Calculated properties

When GdCoPb5 in P4/mmm (-1% biaxial strain in the (001) plane) is calculated with HISS, the near-Fermi-level density of states (DOS, window half-width ≈ 0.2 eV) is 0.422 states/eV per atom, the spin polarization near the Fermi level is -3.48 % and the highest spin magnetic moment among all atomic sites is 7.201 μ_B.

We ran DFT-r2SCAN on CoAl3 in P63/mmc (+2.25% uniaxial strain along [0001], other dimensions held) and found that its near-Fermi-level density of states (DOS, window half-width ≈ 0.2 eV) is 0.189 states/eV per atom, its strain energy per atom is 6.277 meV per atom and its uniaxial tensile stress (negative in compression) is 6.276 GPa.

When RuPdNi2B2 in #42 (ε_biax = -0.8% in the (010) plane) is calculated with DFT-PBEsol (remark: doubtful: the average over energy may be far from the value at the Fermi level itself, and can even change the other way), the near-Fermi-level density of states (DOS, window half-width ≈ 0.2 eV) is 0.472 states/eV per atom.

When CoNi5 in #189 is calculated with PBEsol+SOC, the near-Fermi-level density of states (DOS, window half-width ≈ 0.2 eV) is 1.511 states/eV per atom, the highest spin magnetic moment among all atomic sites is 1.778 μ_B and the largest single-atom μ_orb (magnitude) is 0.073 μ_B.

When TaMnPd6 in P4/mmm is calculated with DFT-PBEsol, the near-Fermi-level density of states (DOS, window half-width ≈ 0.2 eV) is 0.333 states/eV per atom, the spin polarization near the Fermi level is 33.09 %, the Voigt–Reuss–Hill shear modulus is 95.42 GPa, the isotropic Young's modulus in the Voigt–Reuss–Hill (VRH) scheme is 248.1 GPa, the elastic stiffness constant C11 is 347.8 GPa and the elastic stiffness constant C12 is 103.2 GPa.

When TaGe in P63/mmc is calculated with DFT-HSE06, the near-Fermi-level density of states (DOS, window half-width ≈ 0.2 eV) is 0.365 states/eV per atom and the average band velocity magnitude at EF is 7.177 10⁵ m/s.

When SrCuZnGe2 in #119 is calculated with WC, the near-Fermi-level density of states (DOS, window half-width ≈ 0.2 eV) is 0.239 states/eV per atom.

We ran TM on Ti2Co3Al in P4/mmm and found that its near-Fermi-level density of states (DOS, window half-width ≈ 0.2 eV) is 0.475 states/eV per atom, its spin polarization near the Fermi level is 77.04 % and its highest spin magnetic moment among all atomic sites is 1.055 μ_B.

We ran HSE03 on Nb4W5 in #139 (+3.6% [110] uniaxial strain) and found that its near-Fermi-level density of states (DOS, window half-width ≈ 0.2 eV) is 0.529 states/eV per atom.

We ran HSEsol on RuSi2 in #123 and found that its near-Fermi-level density of states (DOS, window half-width ≈ 0.2 eV) is 0.179 states/eV per atom and its average band velocity magnitude at EF is 5.023 10⁵ m/s.

We ran PBEsol+SOC on Fe6Ga2N in #123 and found that its near-Fermi-level density of states (DOS, window half-width ≈ 0.2 eV) is 0.777 states/eV per atom, its highest spin magnetic moment among all atomic sites is 2.244 μ_B and its largest single-atom μ_orb (magnitude) is 0.057 μ_B.

We ran DFT-HSE06 on Sc3Zn2In in #123 and found that its near-Fermi-level density of states (DOS, window half-width ≈ 0.2 eV) is 0.398 states/eV per atom.

We ran DFT-HSE06 on SnCd2S2Se in #107 (ε_biax = +1.5% in the (110) plane) and found that its near-Fermi-level density of states (DOS, window half-width ≈ 0.2 eV) is 0.085 states/eV per atom.

We ran mBEEF on FeInPb in Ima2 and found that its near-Fermi-level density of states (DOS, window half-width ≈ 0.2 eV) is 0.481 states/eV per atom, its spin polarization near the Fermi level is -30.16 % and its highest spin magnetic moment among all atomic sites is 2.652 μ_B.

We ran DFT-r2SCAN on Hf8Co in #139 and found that its near-Fermi-level density of states (DOS, window half-width ≈ 0.2 eV) is 1.388 states/eV per atom.

When PdAu3Sn6 in #156 (ε_biax = -0.8% in the (0001) plane) is calculated with DFT-PBEsol (remark: doubtful: the average over energy may be far from the value at the Fermi level itself, and can even change the other way), the near-Fermi-level density of states (DOS, window half-width ≈ 0.2 eV) is 0.418 states/eV per atom.

We ran optB86b-vdW on SnReS4 in #156 and found that its near-Fermi-level density of states (DOS, window half-width ≈ 0.2 eV) is 0.342 states/eV per atom.

We ran AM05 on LaMn2GeSi in #107 (ε_biax = +1.5% in the (001) plane) and found that its near-Fermi-level density of states (DOS, window half-width ≈ 0.2 eV) is 0.637 states/eV per atom, its spin polarization near the Fermi level is -18.06 % and its highest spin magnetic moment among all atomic sites is 1.840 μ_B.

We ran MN12-SX on ZrPt7 in #225 and found that its near-Fermi-level density of states (DOS, window half-width ≈ 0.2 eV) is 0.754 states/eV per atom.

We ran WC on YSc2Pd3 in #123 (under biaxial strain of +1.6% in the (001) plane, other dimensions fixed) and found that its near-Fermi-level density of states (DOS, window half-width ≈ 0.2 eV) is 0.694 states/eV per atom.

We ran GFN1-xTB (tight binding) on SnGe9 in #119 and found that its near-Fermi-level density of states (DOS, window half-width ≈ 0.2 eV) is 0.033 states/eV per atom.

We ran r²SCAN-L on InAl3P4 in #69 (lattice fixed to that of InAl3As4) and found that its near-Fermi-level density of states (DOS, window half-width ≈ 0.2 eV) is 0.497 states/eV per atom.

We ran AM05+SOC on B2 PtAl (remark: doubtful: the average over energy may be far from the value at the Fermi level itself, and can even change the other way) and found that its near-Fermi-level density of states (DOS, window half-width ≈ 0.2 eV) is 0.345 states/eV per atom.

We ran optB86b-vdW on Cu3Au-type Ni3In (strained +4.5% in shear between [001] and [110]) and found that its near-Fermi-level density of states (DOS, window half-width ≈ 0.2 eV) is 1.045 states/eV per atom, its average band velocity magnitude at EF is 2.294 10⁵ m/s, its spin polarization near the Fermi level is -47.35 %, its highest spin magnetic moment among all atomic sites is 0.249 μ_B, its strain energy per atom is 7.873 meV per atom and its shear stress is 4.394 GPa.

We ran DFT-HSE06 on AuPbSb in #216 and found that its near-Fermi-level density of states (DOS, window half-width ≈ 0.2 eV) is 0.188 states/eV per atom and its average band velocity magnitude at EF is 7.977 10⁵ m/s.

When Zr4PdNi in #97 is calculated with optB88-vdW, the near-Fermi-level density of states (DOS, window half-width ≈ 0.2 eV) is 1.158 states/eV per atom.

We ran DFT-PBEsol on ZnTiN2 in #141 and found that its near-Fermi-level density of states (DOS, window half-width ≈ 0.2 eV) is 0.079 states/eV per atom.

We ran SOGGA on LaIr2Sn2 in #139 and found that its near-Fermi-level density of states (DOS, window half-width ≈ 0.2 eV) is 0.426 states/eV per atom.

We ran DFT-PBEsol on Ca4NiCu3 in #25 and found that its near-Fermi-level density of states (DOS, window half-width ≈ 0.2 eV) is 0.459 states/eV per atom.

When Fe2Pt5Ni2Si in #123 is calculated with DFT-HSE06, the near-Fermi-level density of states (DOS, window half-width ≈ 0.2 eV) is 0.288 states/eV per atom, the spin polarization near the Fermi level is -24.72 % and the highest spin magnetic moment among all atomic sites is 3.397 μ_B.

We ran DFT-HSE06 on Ti3Ga2 in #127 and found that its near-Fermi-level density of states (DOS, window half-width ≈ 0.2 eV) is 0.753 states/eV per atom, its Voigt–Reuss–Hill shear modulus is 90.44 GPa, its isotropic Young's modulus in the Voigt–Reuss–Hill (VRH) scheme is 221.7 GPa, its elastic stiffness constant C11 is 247.7 GPa, its elastic stiffness constant C12 is 63.33 GPa and its elastic stiffness constant C13 is 103.0 GPa.

We ran optB86b-vdW on Mg3Pd4Sn2 in #164 and found that its near-Fermi-level density of states (DOS, window half-width ≈ 0.2 eV) is 0.301 states/eV per atom.